First-principles data

PET-MAD-S 1.6 (machine-learned potential) gives PdCl3F in #8 an enthalpy of formation of -0.63 eV atom⁻¹.